DFT results

Task: estimate the DFT (r2SCAN) result for AlB2-type MnB2(0001) (half a layer of Mn termination above 2 B).
Answer: E_surf 2.1 J m⁻²

Task: estimate the DFT (r2SCAN) result for P2 Ti1(210) (Pnma) (Ti termination above P).
Answer: E_surf 1.1 J m⁻²

Task: estimate the r2SCAN+rVV10 result for the (001) surface of SnGe4Te5 (Immm) (ending in half a plane of SnTe over Ge).
Answer: E_surf 0.5 J m⁻²

Q: What does DFT (r2SCAN) give for Bi1 La1 Pd6(112) (P4/mmm) (Bi1 La1 Pd6 termination above Bi1 La1 Pd6)?
A: The E_surf is 1.0 J m⁻².

Q: What does DFT (r2SCAN) give for olivine-type MgAl2S4(010) (half a layer of AlS2 termination above MgAlS2)?
A: The E_surf is 0.7 J m⁻².

Task: estimate the DFT (r2SCAN) result for Heusler Rh2MnSn(100) (Fm-3m) (half a layer of MnSn termination above 2 Rh).
Answer: E_surf 2.0 J m⁻²

Task: estimate the r2SCAN+U result for the (100) surface of FeVMoO7 (P-1) (ending in O over O and Fe).
Answer: E_surf 0.5 J m⁻²

Task: estimate the DFT (r2SCAN) result for Li1 O2 Ru1(100) (Pnnm) (O termination above LiRu).
Answer: E_surf 1.6 J m⁻²

Q: What does DFT (r2SCAN) give for Al5 Au1 Ba1 Pt1(100) (Imm2) (Al5 Au1 Ba1 Pt1 termination above Al5 Au1 Ba1 Pt1)?
A: The E_surf is 1.1 J m⁻².

Task: estimate the DFT (r2SCAN) result for antiperovskite Ca3AuN(110) (half a layer of Ca termination above CaAuN).
Answer: E_surf 0.8 J m⁻²

Task: estimate the DFT (r2SCAN) result for Co1 Ir4(100) (I4/m) (half a layer of Co termination above Ir).
Answer: E_surf 3.1 J m⁻²

Task: estimate the r2SCAN+rVV10 result for F1 I1 O2(001) (P212121) (O termination above F).
Answer: E_surf 0.5 J m⁻²

Task: estimate the r2SCAN+rVV10 result for Se4 V1(11-1) (C2/c) (2 Se termination above Se).
Answer: E_surf 0.2 J m⁻²

Task: estimate the DFT (r2SCAN) result for B2 C1 Nd1 Rh2(101) (I4/mmm) (half a layer of Nd termination above Rh).
Answer: E_surf 2.0 J m⁻²

Q: What does r2SCAN+rVV10 give for the (001) surface of LaOI (P4/nmm) (ending in I over La)?
A: The E_surf is 0.1 J m⁻².

Task: estimate the DFT (r2SCAN) result for Br3 La6 Si7(001) (Pmmn) (Br termination above 2 Br, 2 La and Si).
Answer: E_surf 0.6 J m⁻²

Task: estimate the DFT (r2SCAN) result for Al1 Ir1 Mg1 Ti1(110) (F-43m) (Al1 Ir1 Mg1 Ti1 termination above Al1 Ir1 Mg1 Ti1).
Answer: E_surf 1.9 J m⁻²

Q: What does DFT (r2SCAN) give for the (001) surface of SrLu2O4 (Pnma) (ending in O over O and Sr)?
A: The E_surf is 1.2 J m⁻².

Task: estimate the DFT (r2SCAN) result for Al2 Si2 Sr1(10-10) (P-3m1) (half a layer of Sr termination above AlSi).
Answer: E_surf 0.9 J m⁻²

Task: estimate the DFT (r2SCAN) result for the (100) surface of SrCuSF (P4/nmm) (ending in SrCuSF over SrCuSF).
Answer: E_surf 0.7 J m⁻²

Task: estimate the r2SCAN+rVV10 result for Lu1 P1 S4(110) (P21/c) (S termination above 2 S).
Answer: E_surf 0.3 J m⁻²

Q: What does DFT (r2SCAN) give for Ce1 Co1 In5(112) (P4/mmm) (2 In termination above CeCoIn)?
A: The E_surf is 0.9 J m⁻².

Task: estimate the DFT (r2SCAN) result for Ag1 Bi1 F4(112) (I41/amd) (F termination above F and AgBi).
Answer: E_surf 0.3 J m⁻²

Task: estimate the DFT (r2SCAN) result for Si6 Sr1(110) (Cmcm) (2 Si termination above Sr).
Answer: E_surf 0.7 J m⁻²